[r²SCAN + Landauer transport] F at the (10-13)[1-210] symmetric tilt grain boundary in hcp Ru, sitting substitutionally on Ru positions, solute excess counted as 2.25 solute atoms per nm² (remark: this method missed its lab check on pure metals' clean boundaries; may not be converged): segregation-induced change in GB specific resistance = 0.173 fΩ m², specific resistance = 0.491 fΩ m², average reflection probability R = 46.3 %, conductance per area from the Landauer formula = 0.9430 ×10¹⁵ S/m²
[r²SCAN+rVV10] bare Ir(111), Cl atom (bonded to In, and to Ir of the surface; one of 2 alike) of intact adsorbed InCl3, coverage 0.98 per nm² (remark: at best metastable, as a reacted form is lower): Cl–In bond length = 2.61 Å, chlorine–iridium bond distance to the surface = 2.42 Å, z coordinate relative to the highest non-hydrogen atom of the slab without adsorbate = 2.5 Å
[rev-vdW-DF2] Mo₁ on 1.5% biaxially strained (tensile) graphene (remark: the same calculation in r2SCAN+rVV10 missed its lab check on metal adatoms; functionals disagree on its spin): atomic adsorption energy with respect to the isolated atom (negative means binding) = -0.707 eV
[HISS] zinc-blende gallium(III) phosphide, gallium self-interstitial (Ga_i), total magnetic moment 0 μB for q = +3 and 1 μB for q = +2 (remark: such barriers missed their lab check, and real ones can be far lower): classical hole trapping barrier from configuration-coordinate potential energy curves, defect charge +2 before capture = 0.15 eV, non-radiative hole-capture barrier by Marcus theory, starting from charge state +2 = 0.15 eV
[PBEsol on HSE06 geometries] alpha-aluminum oxide, substitutional manganese impurity at the aluminum site (MnAl), charge 0, spin 2, about C1 symmetry, nucleus: O with 3 Al at 1.87 to 2.00 Å and 1 Mn at 1.88 Å, 1.88 Å from the atom with the most spin (remark: the sign means little, as η is near 1): electric quadrupole interaction constant eQV_zz/h of O-17 = 2.67 MHz
[RPBE on rescaled rev-vdW-DF2 geometries] one Ir atom replacing one Si atom 4.1 Å under the Si-terminated (10-12) face of NbSi2 (remark: the same calculation in rev-vdW-DF2 missed its lab check on pure metals): E_f(Ir_Si) with respect to solid Ir and Si = 1.37 eV
[r²SCAN+rVV10] F/Ag(100) with 24.1 F atoms nm⁻² adsorbed on the originally clean surface, in-plane supercell area: 1.33 nm2 (remark: a rebuilt layer, which a real surface needn't reach; from a provisional projection): average ICOHP between added F and its bonded Ag neighbors (6 in all, at least one more than 0.6 Å above it) = -0.52 eV, mean ICOBI per F–Ag bond for added F coordinated to 6 Ag and lying more than 0.6 Å below at least one of them = 0.07
[r²SCAN+rVV10] bare wurtzite ZnO(10-10), reaction Ti(OiPr)4 → Ti(OiPr)3* + OiPr* (dissociative adsorption), 1.34 nm² cell (remark: crowded by its periodic images): zero-point vibrational energy (ZPVE) correction to the barrier height, measured from the adsorbed state = -0.04 eV, zero-point vibrational energy (ZPVE) correction to the TS energy, relative to the separated reactants = -0.04 eV